Simulation summary

crystal & space group & system & method & result \\
\hline
BaAu & #221 & - & PET-MAD-S 1.6 (machine-learned potential) & E$_{form}$ -0.82 eV atom⁻¹ \\
CsCl-type CuZr & - & - & DFT-PBEsol & DOS near E$_{F}$ (about ±0.2 eV) 1.347 states/eV per atom; mean carrier speed at the Fermi energy 3.072 10⁵ m/s \\
ZrPtGe$_{2}$ & #129 & - & MACE-MPA-0 (machine-learned potential) & lowest optical-branch frequency at the BZ center (negative for an imaginary mode) 54.97 cm^-1 \\
CsBiSe2 & R3m & - & DFT (LDA) & calculated band gap 0.94 eV \\
MgSbTe2I & C2/m & - & DFT (LDA) & cell volume per atom 31.0 Å^3/atom \\
Mg$_{2}$BeCd$_{3}$Te$_{6}$ & #156 & (0001)-plane biaxial strain: -1% & DFT-PBEsol & directional harmonic mean hole mass ⟨1/m$_{h}$*⟩⁻¹ 0.273 m_e; energy relative to the unstrained structure 1.504 meV per atom; mean in-plane stress (negative in compression) -0.697 GPa \\
Mo6Al7 & R-3m & -2% uniaxial strain along [0001] & hybrid DFT (HSE06) & DOS near E$_{F}$ (about ±0.4 eV) 0.423 states/eV per atom \\
In$_{3}$Au$_{2}$Co$_{2}$Sb$_{3}$ & #156 & - & hybrid DFT (HSE06) & bulk elastic modulus 89 GPa \\